Computed values

Within DFT (r2SCAN), cesium hexafluororhenate(IV) (P-3m1) is found to have a crystal density of 5.51 g/cm3, an energy relative to competing phases of -70 meV per atom and a cohesive energy (E_coh) of 4.37 eV/atom.
Within DFT (r2SCAN), anti-CdCl2-type Cs2O (R-3m) is found to have a crystal density of 4.56 g/cm3, an energy relative to competing phases of -132 meV per atom and a cohesive energy (E_coh) of 2.52 eV/atom. Measurements on it find a density of 4.65 g/cm³ and a cohesive energy of 2.58 eV per atom (heats of formation).
Al3C (P21/m) was studied in DFT (r2SCAN), where its crystal density equals 2.79 g/cm3, its energy relative to competing phases equals 64 meV per atom, its cohesive energy (E_coh) equals 4.66 eV/atom and its density of states at the Fermi level equals 0.17 per eV per atom.
magnesium metaborate (I-4) was studied in DFT (r2SCAN), where its crystal density equals 3.16 g/cm3, its energy relative to competing phases equals 57 meV per atom and its cohesive energy (E_coh) equals 6.31 eV/atom.